DFT results

hexagonal ZrTi2C (space group P63/mmc, no. 194); r2SCAN; mean density of states in a window of roughly ±0.2 eV centred on EF: 0.624 states/eV per atom
hexagonal Al3Mo (space group P63/mmc, no. 194), constrained to the TiAl3 lattice; r2SCAN; mean density of states in a window of roughly ±0.2 eV centred on EF: 0.769 states/eV per atom
GaPTe2 (space group R-3m); LDA; mean density of states in a window of roughly ±0.2 eV centred on EF: 0.233 states/eV per atom; Fermi-surface average of vF: 5.340 10⁵ m/s
hexagonal Al3Zn2Y (space group P6/mmm, no. 191); LDA; mean density of states in a window of roughly ±0.2 eV centred on EF: 0.389 states/eV per atom
rhombohedral Hg3Na2KSbP (space group R3m, no. 160); PBEsol; mean density of states in a window of roughly ±0.2 eV centred on EF: 0.413 states/eV per atom
tetragonal Pd3Zr2Mg (space group P4/mmm, no. 123); r2SCAN; mean density of states in a window of roughly ±0.2 eV centred on EF: 0.782 states/eV per atom; direction-averaged Drude plasma frequency: 5.069 eV; Drude plasma frequency for light polarized in the basal plane: 5.516 eV; bare c-axis plasma frequency ωp,c: 4.028 eV; (ρλ)_avg over directions: 10.47 10⁻¹⁶ Ω m²; resistivity–mean free path product in the basal plane: 8.793 10⁻¹⁶ Ω m²
rhombohedral Ga2Hf5C3 (space group R-3m, no. 166), under 12 GPa; optB88-vdW; mean density of states in a window of roughly ±0.2 eV centred on EF: 0.242 states/eV per atom
orthorhombic IrNbTi2 (space group Ama2, no. 40); GAM; mean density of states in a window of roughly ±0.2 eV centred on EF: 1.041 states/eV per atom
cubic Ni3MgS4 (space group P-43m, no. 215); PBEsol; mean density of states in a window of roughly ±0.2 eV centred on EF: 0.810 states/eV per atom; isotropic shear modulus μ (Hill approximation): 25.28 GPa; polycrystalline Young's modulus (Hill): 65.68 GPa; c11: 99.03 GPa; c12: 32.22 GPa; c44: 20.96 GPa
orthorhombic Sc2C (space group Pnnm, no. 58); r2SCAN; mean density of states in a window of roughly ±0.2 eV centred on EF: 0.711 states/eV per atom
rhombohedral Cr2CP2 (space group R-3m, no. 166); vdW-DF-cx; mean density of states in a window of roughly ±0.2 eV centred on EF: 0.833 states/eV per atom
trigonal Ga2CuRh3 (space group P-3m1, no. 164); MN15-L; mean density of states in a window of roughly ±0.2 eV centred on EF: 0.457 states/eV per atom